Computed values

crystal, space group, functional, result
tetragonal Bi₂MnAlO₆, I4/m, DFT-LDA, D(E) averaged from about 0.2 eV below to about 0.2 eV above E_F 0.151 states/eV per atom; spin polarisation of the electronic states near the Fermi level 56.68 %; largest local spin magnetic moment μ_spin 3.356 μ_B
AuCu3-type ScIn3, Pm-3m, DFT (PBE), D(E) averaged from about 0.2 eV below to about 0.2 eV above E_F 0.523 states/eV per atom